DFT results

1. CdCl2-type NiI2 in R-3m, start: HSE06: G0W0@HSE06 band gap by G0W0 from HSE06 3.16 eV, least direct gap within one spin by G0W0 from HSE06 3.32 eV, splitting of the conduction edge between the spins by G0W0 from HSE06 0.00 eV, splitting of the valence edge between the spins by G0W0 from HSE06 0.00 eV; vs expt.: band gap = 1.7 eV (charge-transfer gap)
2. LiPd2Sn in Fm-3m: r²SCAN net moment 0.00 μB/atom
3. Nb<sub>3</sub>Zn<sub>4</sub>Al<sub>3</sub> in Cmmm: r²SCAN net moment 0.00 μB/atom
4. PaRhAs in P6<sub>3</sub>/mmc: r²SCAN net moment 0.32 μB/atom
5. NaBeF<sub>3</sub> (sodium trifluoroberyllate) in Pbcm: r2SCAN+rVV10 energy of formation -3.34 eV/atom
6. LiRa<sub>2</sub>IO<sub>6</sub> in Fm-3m: r²SCAN volume 14.7 Å³/atom
7. CsRuAs in P4/nmm: PBEsol volume 26.6 Å³/atom
8. CaMn2SnS6 in C2/m: r²SCAN largest atomic moment 3.67 μB, magnetisation 0.00 T, lead of parallel spins over the best other order -19 meV per magnetic atom
9. Ag2TiBr6 in R-3: DD-RSH-CAM with spin-orbit coupling theoretical excess of the least direct gap over the band gap by DD-RSH-CAM 0.04 eV
10. ThZr<sub>2</sub>O<sub>6</sub> in C2/c: r²SCAN volume 12.7 Å³/atom
11. cubic caesium lead bromide in Pm-3m: r2SCAN+rVV10 net moment 0.00 μB/atom
12. Tl<sub>2</sub>CdSc<sub>2</sub>Te<sub>5</sub> in P3m1: HSE06 theoretical band gap 0.93 eV